First-principles data

| Formula | Space group | Case | Method | Result |
|---|---|---|---|---|
| Ge3Ta5C5Sn3 | No. 156 | under 2 GPa pressure | rev-vdW-DF2 | lattice constant a 3.310 Å; lattice constant c 29.42 Å; density 9.154 g/cm³; mean distance to the nearest neighbour 2.221 Å; shortest distance from Ta to its first shell of neighbours 2.035 Å; longest distance from Ta to its first shell of neighbours 2.747 Å |
| K3CoTi7O17 | Cm | - | PBE+U | lattice constant a 15.76 Å; lattice constant b 3.831 Å; lattice constant c 12.08 Å; β of the conventional cell 96.20 ° |